DFT results

## Nb2Co3Cu in Ama2, (010) surface, 4.1 Å film
HSE06 results
magnetic moment per atom: 0.77 μB per atom

## ScPdGa5 intermetallic in P4/mmm, neutral Sc_Pd defect, calculated in a cell of 28 atoms
HSE06 results
near-Fermi-level density of states (DOS, window half-width ≈ 0.4 eV): 0.295 states/eV per atom